Simulation summary

Formula & Space group & System & Method & Remark & Result \\
\hline
NiBi2F8 & - & Sn substituting for Bi in a sheet, 1 in 6 & DFT-r2SCAN & not the ground state & net spin moment of the cell 7 μB; largest spin moment on one atom 1.753 μB \\
silver(III) oxide (Ag2O3) & No. 43 & Sc substituting for Ag (ScAg), 1 out of 12 & DFT-r2SCAN & - & lattice constant a 10.50 Å; lattice constant b 12.89 Å; lattice constant c 3.691 Å; mean distance from the doped site to its 4 nearest neighbours 2.097 Å; change in volume per atom -0.119 % \\
BaAuIn3 & No. 107 & neutral native Au interstitial (Au_i), cell size N_atoms = 25 & r2SCAN+SOC & - & density of states within about 0.4 eV of the Fermi level 0.371 states/eV per atom \\
Ga3Al2PAs4 & Cm & - & DFT-r2SCAN & doubtful & mean electron mass 0.11 m_e \\
Ta6Nb5 & No. 12 & - & PET-OMAD-S (machine-learned potential) & - & energy of formation 0.0 eV/atom \\
Fe3Co2NiGe3 & No. 38 & - & DFT-PBEsol & - & net moment 0.9 μB/atom \\
Mg2Cd4S5Se & No. 8 & Mn substituting for Cd (MnCd) (site 2 of 4), 1 out of 12 & r2SCAN+rVV10 & doubtful: it includes the strain energy of another functional's geometry & substitution energy -0.5 eV \\
tungsten (W) & No. 223 & substitutional Ir dopant (IrW) (12-fold site), 1 out of 32 & DFT-PBEsol & - & density of states within about 0.4 eV of the Fermi level 0.498 states/eV per atom \\
triclinic La2W2O9 & - & Hf substituting for La (HfLa) (site 2 of 2), 1 out of 4 & DFT-PBEsol & - & net spin moment of the cell 1 μB \\
Li3CuCl4(11-20) & No. 160 & film thickness 9.5 Å & HLE16 & - & computed smallest direct gap 4.539 eV \\
In3Bi3Se8 & No. 166 & - & BEEF-vdW & - & density of states within about 0.4 eV of the Fermi level 0.249 states/eV per atom \\
GaBNP(11-20) & No. 156 & film thickness 7.9 Å & DFT (LDA) & - & electron affinity 4.2 eV \\
NbPt9Zn2 & No. 123 & Al substituting for Zn (AlZn), 1 out of 4 & HSE12s & - & density of states within about 0.4 eV of the Fermi level 0.452 states/eV per atom \\
rhombohedral antimony(III) telluride & - & Mn substituting for Sb (MnSb), 1 out of 14 & SevenNet-l3i5 (machine-learned potential) & doubtful: it includes the strain energy of another functional's geometry & substitution energy 0.1 eV \\
Ir2Cu3Al5 & C2/m & - & HSE03 & - & computed band gap 0.0 eV \\
NbMo7 & No. 123 & W substituting for Nb (WNb), 1 out of 4 & DFT-PBEsol & - & substitution energy 0.4 eV \\
Ba2CuO2F2 & I4/mmm & - & DFT-PBEsol & - & density of states within about 0.4 eV of the Fermi level 0.117 states/eV per atom \\
ScSiSe3 & No. 148 & free-standing 2D crystal, 4L & DFT (LDA) & - & ionization energy 6.3 eV \\
Ti3Nb3Ta2C6 & No. 6 & - & rev-vdW-DF2 & - & density of states within about 0.4 eV of the Fermi level 0.422 states/eV per atom \\
trirutile Ta2VO6 & - & Te substituting for Ta (Te_Ta), 12.5% Te doping & DFT-HSE06 & not the ground state; doubtful & computed widest gap near the Fermi level 1.145 eV \\
Mg2RuPt9 & P4/mmm & - & r2SCAN+SOC & - & density of states within about 0.4 eV of the Fermi level 0.882 states/eV per atom \\
L12 CrPt3 & - & Sn substituting for Cr (SnCr), 1 out of 8 & r2SCAN+rVV10 & - & density of states within about 0.4 eV of the Fermi level 1.036 states/eV per atom; spin polarisation near the Fermi level 48.75 %; largest spin moment on one atom 3.207 μB \\
Zr3Ga3Al & - & thin (100)-oriented layer, roughly 10 angstroms thick, using the ordered phase's crystallographic axes, outermost aluminum atoms replaced by indium & DFT-r2SCAN & - & work function 3.9 eV \\
Pb3O4 & P42/mbc & Mo substituting for Pb (3-fold site), 1 in 12 & MS2 & doubtful: it includes the strain energy of another functional's geometry & substitution energy -2.8 eV \\
Mn2CoSn(110) & No. 216 & film thickness 6.3 Å & DFT-PBEsol & - & work function 4.5 eV \\
UPO4Cl & No. 63 & - & PBEsol+SOC & doubtful: differences from other cells or methods may come from unequal k-meshes, smearings or other settings & largest spin moment on one atom 1.616 μB; largest orbital moment on one atom, in size 2.947 μB \\
Mg9In2Al & No. 123 & neutral native Al interstitial (Al_i), cell size N_atoms = 48 & HSE12s & - & density of states within about 0.4 eV of the Fermi level 0.351 states/eV per atom \\
KCl2F & No. 123 & - & DFT-PBEsol & - & mean electron mass 0.48 m_e \\
Au5BiS4 & No. 2 & - & r2SCAN+SOC & - & density of states within about 0.2 eV of the Fermi level 0.066 states/eV per atom \\
V7Ru5 & No. 65 & - & DFT-r2SCAN & - & lattice constant a 4.210 Å; lattice constant b 12.64 Å; lattice constant c 5.964 Å; density 9.017 g/cm³; mean distance to the nearest neighbour 2.550 Å; shortest distance between two atoms 2.521 Å \\
Co3Ni5Cu2 & No. 156 & - & EAM (force field) & - & bulk modulus 156 GPa \\
ZrRuSb(110) & No. 216 & film thickness 6.6 Å & DFT-HSE06 & - & computed band gap 0.0 eV \\